First-principles data

crystal; space group; case; method; remark; electron affinity [eV]; observed
tetradymite-type Sb2SeTe2; -; two-dimensional structure, number of layers: 2; HSE03; -; 4.35; -
gold copper iodide AuCuI2; P3m1; (11-20) surface, t_film = 4.4 Å; PBE; -; 3.29; -
Cd2P3Cl; C2/c; (001) surface, t_film = 11.3 Å; HSE06@PBE; -; 5.02; -
double perovskite MgLa2TiO6; -; (010) surface, t_film = 5.6 Å; LDA; -; 2.29; -
In4AlP3As2; R3m; (11-20) surface, t_film = 4.2 Å; PBE; -; 3.46; -
ZrSSe; C2/m; two-dimensional structure, 1 layer thick; HSE06@PBE; -; 4.72; -
ordered Ga0.6Al0.4Sb; Imm2; (100) surface, t_film = 4.3 Å; PBEsol; -; 3.83; -
BiSbS3; C2/m; two-dimensional structure, number of layers: 2; PBE+rVV10L; -; 4.99; -
zincblende BP; F-43m; (110) surface, t_film = 9.6 Å; PBEsol; -; 5.17; -
calcium fluoride CaF2; -; (111)-oriented film, approx. thickness 9 Å, Br instead of the outermost F; HSE06; -; 2.85; -
ordered Ga0.5Al0.5As; P3m1; (11-20) surface, t_film = 10.0 Å; r2SCAN; -; 3.88; -
platinum sulfide PtS2; P-3m1; two-dimensional structure, number of layers: 3; LDA; -; 5.12; -
SC16 GaAs; Pa-3; (001) surface, t_film = 10.6 Å; SCAN; -; 4.20; GaAs (F-43m): electron affinity = 4.07 eV (p-type)
β-ThCl4; -; (110) surface, t_film = 11.9 Å; HSE03; -; 3.88; -
NaNbO3; R3c; (11-20) surface, 5.5 Å film; LDA; -; 2.70; -
Sc2F3Br3; -; two-dimensional structure; r2SCAN+rVV10; doubtful; 3.03; -
beta-AlGaO3; C2/m; (100) surface, t_film = 17.7 Å; LDA; -; 4.36; -
GaSbP6; R3m; (11-20) surface, t_film = 7.3 Å; PBEsol; -; 4.52; -
fluorite CdF2; Fm-3m; (110) surface, 9.4 Å film; optB86b-vdW; -; 4.37; CdF2 (fluorite, Fm-3m): electron affinity = 4 eV (single crystal, photoemission yield)
In2GaAl2P5; Cm; (010) surface, 4.0 Å film; r2SCAN; -; 3.65; -
SnPtSe4; P2/c; sheet, 2 layers; r2SCAN+rVV10; -; 4.87; -
PdSeS; Pca2_1; (010) surface, t_film = 5.7 Å; optB88-vdW; -; 4.56; -
ordered CdSe0.2Te0.8; R3m; (010) surface, t_film = 6.9 Å; PBE; -; 3.92; -
ordered InP0.5As0.5; P3m1; (11-20) surface, t_film = 8.4 Å; revPBE; -; 3.59; -